Mg5RhIn2 (Amm2) | SevenNet-0 (machine-learned potential) | cell volume per atom: 20.2 Å^3/atom
Ag<sub>2</sub>CdSiS<sub>2</sub>Se<sub>2</sub>(1 1 0) surface (Fmm2, No. 42), d<sub>slab</sub> = 8.5 Å | PBEsol+D3 | ionization potential (IP): 5.52 eV
Mg<sub>2</sub>Rh<sub>2</sub>Si (P4/mbm, No. 127), neutral interstitial carbon, 40-atom supercell, elemental reference states | optB88-vdW (remark: doubtful: it includes the strain energy of another functional's geometry) | defect formation enthalpy ΔH<sub>f</sub>: 1.48 eV
SrLa<sub>2</sub>(10-11) surface (P-3m1, No. 164), d<sub>slab</sub> = 15.5 Å | r2SCAN meta-GGA | E<sub>vac</sub> − E<sub>F</sub>: 2.64 eV
Zr<sub>2</sub>BN(0 0 1) surface (Cmcm, No. 63), d<sub>slab</sub> = 9.5 Å | HSE06 hybrid DFT | E<sub>vac</sub> − E<sub>F</sub>: 3.14 eV
V<sub>4</sub>GaGeC<sub>2</sub>(11-20) surface (P-6m2, No. 187), d<sub>slab</sub> = 7.3 Å | GGA-PBEsol | electronic density of states near the Fermi level (within about 0.2 eV): 0.826 states/eV per atom
Sc2V2GeSi (P4mm), Sb substituting for Ge, 1 in 4 | r2SCAN+D3(BJ)-ATM | ΔE<sub>sub</sub>: 0.33 eV
In<sub>3</sub>PSb<sub>2</sub> (P-3m1, No. 164), neutral antimony on the phosphorus site, 24-atom supercell, elemental reference states | GGA-PBEsol | defect formation enthalpy ΔH<sub>f</sub>: 0.35 eV
Au<sub>2</sub>CuSn<sub>4</sub> (C2/m, No. 12), neutral native tin interstitial, 28 atoms/cell | r2SCAN meta-GGA | electronic density of states near the Fermi level (within about 0.4 eV): 0.364 states/eV per atom
ordered GaP<sub>0.875</sub>As<sub>0.125</sub> (P1, No. 1), neutral arsenic on the phosphorus site (site 4 of 7), 32-atom supercell, elemental reference states | GAM (remark: doubtful: it includes the strain energy of another functional's geometry) | defect formation enthalpy ΔH<sub>f</sub>: 0.34 eV
SrZnSb<sub>2</sub>(1 0 0) surface (I4/mmm, No. 139), d<sub>slab</sub> = 4.4 Å | GGA-PBEsol | ionization potential (IP): 4.23 eV
MgCrO<sub>4</sub> (C2/m, No. 12), nitrogen substituting for oxygen (site 3 of 5), on 1 of 32 sublattice sites | r2SCAN meta-GGA | ΔE<sub>sub</sub>: 4.77 eV
ScSeS (C2/m, No. 12) | r2SCAN meta-GGA | cell volume per atom: 22.7 Å^3/atom
BaAg<sub>3</sub>Sn(1 0 0) surface (I4mm, No. 107), d<sub>slab</sub> = 7.4 Å | r2SCAN+rVV10+SOC | electronic density of states near the Fermi level (within about 0.2 eV): 0.531 states/eV per atom
La<sub>4</sub>IrPdTe<sub>2</sub> (P2/m, No. 10), neutral lanthanum monovacancy (next to 1 Ir, 2 Pd and 3 Te), 32 atoms/cell | HSEsol | electronic density of states near the Fermi level (within about 0.4 eV): 0.514 states/eV per atom
Rb<sub>2</sub>NaRhCl<sub>6</sub>(10-10) surface (P-3m1, No. 164), d<sub>slab</sub> = 6.0 Å | r2SCAN meta-GGA | electron affinity χ: 3.43 eV
Tl<sub>2</sub>CdGeS<sub>4</sub>(1 0 0) surface (I-42m, No. 121), d<sub>slab</sub> = 3.8 Å | GGA-PBEsol | ionization potential (IP): 5.62 eV
Cu<sub>3</sub>VSe<sub>4</sub> (P-43m, No. 215) | GGA-PBEsol | cell volume per atom: 20.8 Å^3/atom
HgS(1 0 0) surface (Pmmn, No. 59), d<sub>slab</sub> = 6.3 Å | HSE06 hybrid DFT | electron affinity χ: 4.61 eV
Fe<sub>4</sub>PtNi<sub>3</sub>(11-20) surface (R3m, No. 160), d<sub>slab</sub> = 3.8 Å | r2SCAN meta-GGA | surface energy σ: 2.19 J m-2
Mg<sub>3</sub>PdAu(0 1 0) surface (Cmcm, No. 63), d<sub>slab</sub> = 7.9 Å | GGA-PBEsol (remark: doubtful) | electronic density of states near the Fermi level (within about 0.2 eV): 0.293 states/eV per atom
Ba2Zn2O2SeTe (P3m1) | r2SCAN+D3(BJ)-ATM | cell volume per atom: 24.1 Å^3/atom
Zr<sub>12</sub>ON<sub>3</sub> (P312, No. 149) | r2SCAN meta-GGA | cell volume per atom: 18.3 Å^3/atom
WCo2Ni (P4/mmm), Fe substituting for Ni, 1 in 8 | HSE06 hybrid DFT (remark: doubtful: the average over energy may be far from the value at the Fermi level itself, and can even change the other way) | electronic density of states near the Fermi level (within about 0.4 eV): 0.408 states/eV per atom